First-principles data

With r2SCAN, we obtain for VIr2Se6 (C2/m) an average distance from Se to its 3 nearest neighbors of 2.483 Å.
Calculations on VSn$_2$TaSe$_8$ (P2/m) with r2SCAN+D3(BJ) yield an average distance from Se to its 3 nearest neighbors of 2.643 Å.
With r2SCAN+D3(BJ), we obtain for HfZr$_2$S$_2$TeSe$_3$ (Cm) an average distance from Se to its 3 nearest neighbors of 2.687 Å and an average distance from Te to its 3 nearest neighbors of 2.889 Å.
Calculations on Sn$_4$S$_4$TeSe$_3$ (Pm) with r2SCAN+D3(BJ) yield an average distance from Se to its 3 nearest neighbors of 2.701 Å and an average distance from Te to its 3 nearest neighbors of 2.871 Å.
With r2SCAN+D3(BJ), we obtain for HfTi$_2$Te$_4$Se$_2$ (C2/c) an average distance from Se to its 3 nearest neighbors of 2.587 Å and an average distance from Te to its 3 nearest neighbors of 2.806 Å.
With r2SCAN+D3(BJ), we obtain for ordered GaSe$_{0.75}$S$_{0.25}$ (Cm) an average distance from Se to its 3 nearest neighbors of 2.447 Å and an average distance from S to its 3 nearest neighbors of 2.354 Å.
With r2SCAN+rVV10, we obtain for PtTa$_2$Te$_2$Se$_4$ (C2/m) an average distance from Se to its 3 nearest neighbors of 2.610 Å and an average distance from Te to its 3 nearest neighbors of 2.751 Å.
Calculations on VHf$_2$SeS$_5$ (Cm) with r2SCAN+rVV10 yield an average distance from Se to its 3 nearest neighbors of 2.617 Å and an average distance from S to its 3 nearest neighbors of 2.493 Å.
Calculations on Bi$_6$Se$_4$S$_2$Te$_3$ (Cm) with HSE06+D3 yield an average distance from Se to its 3 nearest neighbors of 2.957 Å and an average distance from S to its 3 nearest neighbors of 2.862 Å.
With rev-vdW-DF2, we obtain for MnNiSe4 (C2/m) an average distance from Se to its 3 nearest neighbors of 2.429 Å.
Calculations on NbPt$_2$SeS$_2$Te$_3$ (Cm) with r2SCAN+rVV10 yield an average distance from Se to its 3 nearest neighbors of 2.560 Å and an average distance from S to its 3 nearest neighbors of 2.443 Å.
Calculations on InGa$_5$TeSe$_3$S$_2$ (Cm) with r2SCAN+D3(BJ) yield an average distance from Se to its 3 nearest neighbors of 2.501 Å and an average distance from S to its 3 nearest neighbors of 2.361 Å.
Calculations on Hf$_2$ZrSnSe$_7$S (Cm) with r2SCAN+rVV10 yield an average distance from Se to its 3 nearest neighbors of 2.692 Å and an average distance from S to its 3 nearest neighbors of 2.553 Å.